DFT results

Task: estimate the HSE06 result for MnAgZn (space group P4/nmm) (remark: doubtful: it includes the strain energy of another functional's geometry).
Answer: heat of formation 0.70 eV atom⁻¹

Task: estimate the PBEsol+DMFT result for Co2CrS4 (space group P-42m).
Answer: largest screened d-shell local moment in the paramagnetic phase 0.665 μ_B, maximum instantaneous local moment of a d shell 1.944 μ_B and m*/m$_{band}$ 1.734

Task: estimate the r2SCAN result for the (1 0 0) Cr$_2$O$_8$ScY surface (space group I$\bar{4}$m2) (6.9 Å thick).
Answer: ⟨d$_{NN}$⟩ 1.765 Å, film thickness t from the outermost nuclear positions 6.155 Å and minimum nearest-neighbour distance 1.622 Å

Q: What does PET-MAD-S 1.6 (machine-learned potential) give for C$_2$NbTi$_5$ (space group Pm)?
A: The atomic volume is 14.6 Å^3/atom.

Task: estimate the PBEsol result for a rhenium dopant on a copper site (site 2 of 2) in kesterite-type Cu$_2$GeTe$_4$Zn (1 of 8 replaced).
Answer: substitution energy E$_{sub}$ 3.09 eV

Q: What does HSE06 give for a nickel dopant on a gold site in AcAsAuH (space group P3m1) (1 of 8 replaced) (remark: doubtful: it includes the strain energy of another functional's geometry)?
A: The substitution energy E$_{sub}$ is -0.40 eV.

Q: What does rev-vdW-DF2 give for a tungsten dopant on a titanium site in alpha-Cr$_2$Ti (1 of 8 replaced)?
A: The DOS near E$_F$ (about ±0.4 eV) is 0.709 states/eV per atom.

Task: estimate the HSE06 result for Au$_2$S$_3$Se$_3$Sr$_2$Y$_2$ (space group Pm).
Answer: heat of formation -1.66 eV atom⁻¹

Task: estimate the PBEsol result for a (100) film of Sc2Ni2In (about 7 Å thick (on the ordered crystal's own axes), with Fe for the outermost Ni).
Answer: net magnetic moment μ 0.37 μB per atom

Q: What does rVV10 give for HfS$_2$SnTe$_2$ (space group P$\bar{3}$m1)?
A: The unit-cell parameter a is 3.871 Å and the lattice parameter c is 12.52 Å.

Q: What does HSE06 give for the (0 0 1) Fe$_2$GeO$_5$ surface (space group Cmcm) (4.7 Å thick)?
A: The computed bandgap energy is 0.00 eV.

Task: estimate the r2SCAN+SOC result for a neutral Ta-on-Al antisite in Ta5WAl2C4 (space group P-3m1) (48-atom cell).
Answer: DOS near E$_F$ (about ±0.4 eV) 0.299 states/eV per atom

Task: estimate the r2SCAN+SOC result for the (0 1 0) Ge$_6$NiY$_2$ surface (space group Amm2) (7.9 Å thick) (remark: doubtful).
Answer: DOS near E$_F$ (about ±0.2 eV) 0.395 states/eV per atom

Q: What does r2SCAN give for a nickel dopant on an iron site in tavorite-type FFeO$_4$S (space group C2/c) (1 of 4 replaced) (remark: not the ground state)?
A: The computed largest gap near E$_F$ is 0.989 eV and the computed energy of the lowest unoccupied state relative to the highest occupied state is 0.178 eV.

Task: estimate the r2SCAN result for Ge$_6$MoWZr$_8$ (space group I$\bar{4}$2m).
Answer: v$_t$ (polycrystal) 3.089 km/s and elastic Debye temperature θ$_D$ 387.8 K

Task: estimate the r2SCAN result for the (1 0 1) scheelite-type hafnium germanate surface (8.8 Å thick).
Answer: IP 6.44 eV

Task: estimate the r2SCAN+D3(BJ) result for a neutral Be vacancy (site 1 of 2) in Be2Cd2Zn3S7 (space group Cm) (42-atom cell, from the pure elements).
Answer: E$_f$ 4.77 eV

Q: What does LDA give for the (110) surface of Mn3Co5Ni2 (space group P4/mmm) (3.4 Å film) (remark: not the ground state)?
A: The E$_{vac}$ − E$_F$ is 4.58 eV.

Task: estimate the AM05 result for a lead dopant on an indium site in Cu$_6$InO$_8$ (space group Fm$\bar{3}$m) (1 of 4 replaced) (remark: doubtful: it includes the strain energy of another functional's geometry).
Answer: substitution energy E$_{sub}$ 1.12 eV

Q: What does PET-OMAD-S (machine-learned potential) give for a lanthanum dopant on a strontium site in AgPdSi$_2$Sr (space group I$\bar{4}$m2) (1 of 5 replaced)?
A: The substitution energy E$_{sub}$ is -0.96 eV.

Q: What does N12 give for As substituting for Se in HfSeH2 (space group R3m) (1 in 16) (remark: doubtful)?
A: The substitution energy E$_{sub}$ is 1.34 eV.

Task: estimate the LDA result for a neutral rhodium-site vacancy (site 2 of 3) in BiRh$_4$Sb$_3$Sr$_2$ (space group C222) (relative to the pure elements, supercell of 30 atoms) (remark: doubtful: it includes the strain energy of another functional's geometry).
Answer: E$_f$ 0.57 eV

Q: What does HSE06 give for BaPbHf2O6 (space group Imm2)?
A: The computed bandgap energy is 4.90 eV.

Q: What does r2SCAN give for AgAl$_2$CuTe$_4$ (space group I$\bar{4}$2m)?
A: The atomic volume is 29.0 Å^3/atom.

Q: What does r2SCAN give for BCo$_2$LaP (space group I4mm)?
A: The unit-cell parameter a is 3.644 Å and the lattice parameter c is 10.90 Å.

Q: What does PBEsol give for the (11$\bar{2}$0) CoNi$_3$Pt$_2$ surface (space group P3m1) (5.3 Å thick)?
A: The net magnetic moment μ is 0.78 μB per atom.

Task: estimate the PBEsol result for the (110) surface of TaWMoSi6 (space group I4mm) (6.8 Å film).
Answer: surface formation energy 2.46 J/m^2

Task: estimate the HSE06 result for a neutral palladium interstitial in Hf$_2$Pd (space group Fd$\bar{3}$m) (supercell of 24 atoms, under hafnium-rich conditions) (remark: doubtful: it includes the strain energy of another functional's geometry).
Answer: E$_f$ 2.50 eV

Q: What does HSE06 give for a neutral gallium-on-scandium antisite defect (next to 2 Au and 5 Ga) in AuGa$_3$Sc$_4$ (space group Pmm2) (cell size N$_{atoms}$ = 32)?
A: The DOS near E$_F$ (about ±0.4 eV) is 0.521 states/eV per atom.

Q: What does r2SCAN give for a hafnium dopant on a barium site (site 2 of 3) in Ba$_3$LaO$_{12}$Ti$_4$ (space group P4/mmm) (1 of 6 replaced)?
A: The substitution energy E$_{sub}$ is 2.69 eV.

Q: What does vdW-DF-cx give for Pt substituting for Ir in SrCa2LaIr (space group P2/m) (1 in 6)?
A: The DOS near E$_F$ (about ±0.4 eV) is 0.688 states/eV per atom.

Q: What does HSE06 give for the (1 0 0) GeLaRu$_2$Si surface (space group I4mm) (4.2 Å thick)?
A: The computed bandgap energy is 0.00 eV.